Computed values

## sinoite (Si2N2O), Co dopant on a Si site (Co_Si), charge -2, spin 3/2, about C1 symmetry, nucleus: N with 2 Si at 1.65 Å and 1 Co at 1.96 Å, 1.96 Å from the atom with the most spin, the higher in isotropic coupling's size of 2 such
r2SCAN on HSE06 geometries results
remark: in a test radical the isotropic part was over 25% off the all-electron value
isotropic part of the nitrogen-14 hyperfine tensor: 6.23 MHz
axial part b of the ¹⁴N hyperfine interaction (A∥ = a_iso + 2b): 0.95 MHz

## wurtzite AlN (P63mc, hexagonal), H–Ge complex (H_i–Ge_Al), charge -1, spin 1/2, about Cs symmetry, nucleus: N with 3 Al at 1.84 Å, 2.3 Å from the atom with the most spin
DD-PBE0 on HSE06 geometries results
remark: this charge is never the stable one
isotropic part of the nitrogen-14 hyperfine tensor: 73.8 MHz
axial part b of the ¹⁴N hyperfine interaction (A∥ = a_iso + 2b): 7.31 MHz
quadrupolar coupling constant CQ for nitrogen-14: 0.75 MHz
∫(ρ↑ − ρ↓) dV over the atom's Voronoi cell: 0.168 electrons

## β-Si3N4, Rh dopant on a Si site (Rh_Si), charge -1, spin 1, about C1 symmetry, nucleus: N with 2 Si at 1.65 to 1.66 Å and 1 Rh at 2.05 Å, 2.05 Å from the atom with the most spin
DD-PBE0 on HSE06 geometries results
isotropic part of the nitrogen-14 hyperfine tensor: 14.9 MHz
axial part b of the ¹⁴N hyperfine interaction (A∥ = a_iso + 2b): 3.36 MHz
quadrupolar coupling constant CQ for nitrogen-14: -1.68 MHz
∫(ρ↑ − ρ↓) dV over the atom's Voronoi cell: 0.172 electrons

## wurtzite GaN, Zn–B complex (Zn_Ga–B_Ga), charge 0, spin 1/2, about C1 symmetry, nucleus: N with 3 Ga at 1.93 to 1.94 Å, with the most spin
HSE06 results
isotropic part of the nitrogen-14 hyperfine tensor: 31.8 MHz
axial part b of the ¹⁴N hyperfine interaction (A∥ = a_iso + 2b): 37.8 MHz
quadrupolar coupling constant CQ for nitrogen-14: 4.54 MHz
electric field gradient asymmetry parameter: 0.05
∫(ρ↑ − ρ↓) dV over the atom's Voronoi cell: 0.830 electrons
Ns↑ − Ns↓ in the atom's PAW sphere: 0.022 electrons

## β-Ga2O3, N–Li complex (N_O–Li_Ga), charge +1, spin 1, on the Ga site with 4 O at a mean 1.84 Å and the O site with 3 Ga at a mean 1.91 Å, about C1 symmetry, nucleus: N with 1 O at 1.27 Å, 1 Ga at 2.20 Å and 1 Li at 2.36 Å, part of the defect and with the most spin
PBEsol on HSE06 geometries results
isotropic part of the nitrogen-14 hyperfine tensor: 21.4 MHz
axial part b of the ¹⁴N hyperfine interaction (A∥ = a_iso + 2b): -18.0 MHz
quadrupolar coupling constant CQ for nitrogen-14: 2.22 MHz
∫(ρ↑ − ρ↓) dV over the atom's Voronoi cell: 1.297 electrons

## zinc-blende BN, Mg–C complex (Mg_B–C_B), charge +1, spin 1/2, about Cs symmetry, nucleus: N with 4 B at 1.55 to 1.57 Å, 2.33 Å from the atom with the most spin
PBEsol on HSE06 geometries results
isotropic part of the nitrogen-14 hyperfine tensor: 2.72 MHz
axial part b of the ¹⁴N hyperfine interaction (A∥ = a_iso + 2b): 3.04 MHz
quadrupolar coupling constant CQ for nitrogen-14: 0.39 MHz
∫(ρ↑ − ρ↓) dV over the atom's Voronoi cell: 0.048 electrons

## cubic Y2O3 (Ia-3, cubic), N–N complex (N_O–N_O), charge +1, spin 1/2, about C2 symmetry, nucleus: N with 1 N at 1.38 Å and 3 Y at 2.27 to 2.48 Å, part of the defect and with the most spin, mean of 2 alike
DD-PBE0 on HSE06 geometries results
isotropic part of the nitrogen-14 hyperfine tensor: 13.2 MHz
axial part b of the ¹⁴N hyperfine interaction (A∥ = a_iso + 2b): 21.9 MHz
quadrupolar coupling constant CQ for nitrogen-14: -4.32 MHz
∫(ρ↑ − ρ↓) dV over the atom's Voronoi cell: 0.446 electrons

## polar orthorhombic HfO2 (Pca21, orthorhombic), N–F complex (N_O–F_O), charge +1, spin 1/2, on the O site with 3 Hf at a mean 2.10 Å and the O site with 3 Hf at a mean 2.10 Å, about C1 symmetry, nucleus: N with 3 Hf at 2.10 to 2.20 Å, part of the defect and with the most spin
HSE06 results
remark: the electron may be partly the host's own
isotropic part of the nitrogen-14 hyperfine tensor: 19.7 MHz
axial part b of the ¹⁴N hyperfine interaction (A∥ = a_iso + 2b): 37.3 MHz
quadrupolar coupling constant CQ for nitrogen-14: 5.92 MHz
electric field gradient asymmetry parameter: 0.16
∫(ρ↑ − ρ↓) dV over the atom's Voronoi cell: 0.844 electrons
Ns↑ − Ns↓ in the atom's PAW sphere: 0.018 electrons